First-principles data

According to DFT-PBE, As replacing P in zinc-blende AlP [F-43m] (1 out of 16) has a lattice parameter a of 5.519 Å, a mean distance between the dopant and its 4 nearest neighbours of 2.455 Å and a change in average atomic volume of 0.743 %.
At the DFT-PBE level, Si replacing As in AlInPAs [P3m1] (1 out of 9) shows a lattice parameter a of 4.090 Å, a cell parameter along the c axis of 6.844 Å, a mean distance between the dopant and its 4 nearest neighbours of 2.513 Å and a change in average atomic volume of -0.344 %.